Task: estimate the r2SCAN result for orthorhombic MoIr5 [Cmmm, #65] (external pressure of 8 GPa).
Answer: maximum first-shell bond length around iridium 2.799 angstrom and relative volume change -2.090 %

Task: estimate the r2SCAN result for orthorhombic IrAl5 [Pmmm, #47] (+0.8% biaxial strain parallel to (010)).
Answer: maximum first-shell bond length around iridium 2.884 angstrom and out-of-plane strain normal to (010) -0.720 %

Q: What does r2SCAN give for Ir2RhAl3 [Cmmm] (+2% biaxial strain in the (001) plane)?
A: The maximum first-shell bond length around iridium is 2.618 angstrom and the out-of-plane strain normal to (001) is -1.548 %.

Task: estimate the r2SCAN result for Ir2In2B [Immm].
Answer: maximum first-shell bond length around iridium 2.121 angstrom

Q: What does r2SCAN give for α-VIr [Cmmm, #65] (under uniaxial strain of +1.2% in the [010] direction)?
A: The maximum first-shell bond length around iridium is 2.959 angstrom and the mean ε_trans is -0.383 %.

Q: What does r2SCAN give for AuCd-type MoIr (under uniaxial strain of -1% in the [001] direction)?
A: The maximum first-shell bond length around iridium is 2.780 angstrom and the mean ε_trans is 0.237 %.